## gas-phase reaction C6H5NH2 + SiH(NH2)3 → H2 + Si(NH2)3(NHC6H5), second reactant: a molecular model of a hydride on nitride; surface modeled: silicon nitride
transition-state theory with Eckart tunneling on r²SCAN-D4//ωB97X-D3(BJ) results
remark: not checked against measurements
log10 rate constant (cm3 molecule-1 s-1, 100 °C, high-P limit): -33.4
log10 rate constant (cm3 molecule-1 s-1, 200 °C, high-P limit): -29.9
log10 rate constant (cm3 molecule-1 s-1, 300 °C, high-P limit): -27.5
log10 rate constant (cm3 molecule-1 s-1, 400 °C, high-P limit): -25.8

## amorphous SiO2 film surface with an areal OH density of 4.1/nm², reaction O-H* + Mo(cht)(CO)3 → O-Mo(CO)3(cht·H)* (Mo(cht)(CO)3 = tricarbonyl(cycloheptatriene)molybdenum) at a full inhibitor layer of bis(dimethylamino)dimethylsilane (bound by SiMe2(NMe2)2 + H* → SiC4H12N* + C2H7N; 2.1 per nm²), A = 1.45 nm², P = 10 Pa
transition-state theory on HSE06-D3(BJ)//r²SCAN+rVV10 results
remark: not checked against measurements; one patch of a glass that a learned potential made; the slab has a lower form; with estimated vibrations
log10 k_fwd (k_fwd in s⁻¹, adsorbed reactant) at 250 °C: -5.5

## gas-phase reaction Ru(PhEt)(chd) → Ru(chd) + PhEt, PhEt: ethylbenzene, chd: 1,3-cyclohexadiene
a collision-limit estimate on ωB97M(2)//PBE0-D3(BJ) results
remark: not checked against measurements; far from the other functionals
maximum possible log10 k∞ at 200 °C, k∞ in s⁻¹: -20.0
maximum possible log10 k∞ at 300 °C, k∞ in s⁻¹: -13.1
maximum possible log10 k∞ at 400 °C, k∞ in s⁻¹: -8.2

## the gas-phase dissociative ionization e⁻ + TiF2(NH2) → TiF(NH2)⁺ + F + 2 e⁻
ωB97M-V//ωB97X-D3(BJ) results
remark: not checked against measurements
thermodynamic threshold energy at 0 K: 13.45 eV

## bare CoSi2(111), ending in a Si-Co-Si trilayer, surface Si atom (bonded to 3 Co and 2 Si, and to 2 O of the adsorbate; 0.1 Å above the adsorbate-free surface's top heavy atom) beside intact adsorbed O3, coverage 0.91 per nm²
RPBE ΔSCF on r²SCAN+rVV10 geometries results
remark: its lab check passed, but had no case like this; at best metastable, as a reacted form is lower
Si 2p3/2 binding energy (referenced to the Fermi level, calibrated to one measured line): 100.37 eV
Si 2p3/2 core-level shift with respect to the substrate line: 0.88 eV

## Si(OEt)4 adsorbed on hydroxylated anatase TiO2(001), with 4.7 terminal OH per nm², undissociated, 0.78 molecules/nm²
rev-vdW-DF2//r²SCAN+rVV10 results
remark: not checked against measurements; the real surface's reconstruction is left out
ΔE_ads (negative means binding): -1.27 eV

## a-InGaZnO (In:Ga:Zn = 1:4:1), Ga atom (bonded to 4 O; 3.95 Å from the defect) at an O vacancy (charge 0; the missing O was bonded to 1 In and 2 Ga; nearest metals Ga at 1.6 Å, Ga at 1.7 Å, In at 2.0 Å, Ga at 3.0 Å and Ga at 3.3 Å)
r²SCAN results
remark: not checked against measurements; a learned potential made the glass; with the core hole its sign may differ
initial-state contribution to the Ga 1s binding energy shift from the average over Ga atoms in the defect-free film: 0.24 eV
defect-induced initial-state shift in the Ga 1s binding energy of the same atom: -0.01 eV

## reaction Ru(cod)* → Ru(cyclo[CCH2CH2CHCHCH2CH2CH])* + H* on Ru(0001), cod: 1,5-cyclooctadiene
harmonic transition-state theory on r²SCAN+rVV10//rev-vdW-DF2 results
remark: the same calculation in rev-vdW-DF2 missed its lab check on barriers
log10 kf(200 °C) in s⁻¹: 11.7
log10 kf(300 °C) in s⁻¹: 11.9
log10 kf(400 °C) in s⁻¹: 12.0
300 °C reverse rate constant per site at unit coverages, log10(k/s⁻¹): 6.4

## gaseous Sb(OEt)3⁻, doublet, anion of: triethoxoantimony
ωB97X-D3(BJ) results
zero-point energy: 5.668 eV

## the gas-phase dissociation NbF3 → NbF2 + F
PBE0-D3(BJ)//ωB97X-D3(BJ) results
remark: not checked against measurements; a ground state's spin is unsure
bond dissociation energy D_0: 5.58 eV

## 2×1 reconstruction of the clean Si(001) surface, reaction SiH4(g) → SiH3* + H* (dissociative adsorption; SiH3 goes to the P atom and H to the Si atom) at the two atoms of one dimer (bare Si and bare P), A = 2.36 nm² per surface cell
rev-vdW-DF2//r²SCAN+rVV10 results
remark: r2SCAN+rVV10 missed its lab check on barriers
activation energy with respect to the adsorbed reactant: 0.28 eV
apparent barrier referenced to separated reactants: 0.15 eV
reverse barrier height Eb,rev: 1.63 eV
overall reaction barrier, maximum energy rise from any state to a subsequent state: 0.28 eV

## amorphous In-Ga-Zn oxide (In:Ga:Zn = 1:1:4), Zn atom (neighbours O at 1.94, 1.95, 1.96 and 2.01 Å; nearest metal Zn at 2.95 Å), defect-free, quenched sample 2
HSE06 ΔSCF on r²SCAN geometries results
remark: not checked against measurements; a learned potential made the glass
core-electron binding energy shift ΔCEBE of Zn 2p from the Zn mean in the defect-free film: -0.17 eV

## rutile SnO2 [P42/mnm], Si on Sn's site, neutral, 1e20 defects/cm³, 300 K, relaxation-time approximation
HSE06 (partly with r²SCAN force constants) + T-matrix and Boltzmann transport results
remark: the same calculation in r2SCAN missed its lab check
ν at 50% cumulative κL: 2.7 THz
MFP at the 50% point of the phonon thermal conductivity accumulation function: 88 nm

## InGaZnO4 [P2/m], P on O's site, with its cations ordered, on the O site with 3 In + 1 Zn neighbours at a mean 2.12 Å, net spin 1 μB at charge +6 and 0 μB at charge +5
DD-r²SCAN results
remark: it has rearranged away from the named sites; one charge is never the lowest (negative U); an unsure charge correction; such barriers missed their lab check, and real ones can be far lower
classical thermal barrier for electron capture from the 1D configuration-coordinate model, starting charge state +6: 1.76 eV
nonradiative electron capture barrier in the Marcus approximation, charge state +6 before capture: 1.01 eV
classical hole capture barrier at charge +5 from the configuration coordinate diagram: 0.00 eV
Marcus activation energy for hole capture by the defect in charge state +5: 0.00 eV

## CH3C adsorbed at the (011) face of PtSi with Si termination (axis convention b < a < c)
RPBE//rev-vdW-DF2 results
remark: the same calculation in rev-vdW-DF2 missed its lab check; the surface itself rearranges
E_form using CH4 gas and H2 gas as references: 3.07 eV

## Sc-doped layered hexagonal GaN (33.3% of cation sites, layers held flat), on a wurtzite-phase (0001) template at -3% epitaxial strain, single quasirandom Ga32Sc16N48 supercell
r²SCAN results
remark: not checked against measurements
relative energy with respect to the wurtzite film: 490.3 meV per formula unit